Q: What does rVV10 give for Sr3PbO4 (Amm2)?
A: The atomic volume is 17.7 Å³/atom.

Task: estimate the DFT (PBEsol) result for SrHOBr (P3m1).
Answer: atomic volume 18.9 Å³/atom